ZnCoO₂ (P3m1, #156) by rigid-ion Morse (force field) (remark: not the ground state) -> B0 133 GPa
AlV₃C₂ (P6₃/mmc, #194) by PET-OMat-S (machine-learned potential) -> B0 187 GPa
SnOS (P2₁3, #198) by DFT (PBE) -> B0 93 GPa
Cr₃LiO₈ (Pnnm, #58) by PET-OMat-S (machine-learned potential) (remark: not the ground state) -> B0 43 GPa
ordered SnS₀.₅Se₀.₅ (R3̄m, #166), with the lattice vectors of Pb₂SSe by DFT (LDA) -> B0 49 GPa
NiCo₂FeB₄ (Pm, #6) by PET-OMat-S (machine-learned potential) -> B0 278 GPa
Ni₃Co₄Cu (P4̄m2, #115) by MACE-MPA-0 (machine-learned potential) -> B0 203 GPa
AgS (F4̄3m, #216) by PET-MAD-S 1.6 (machine-learned potential) -> B0 69 GPa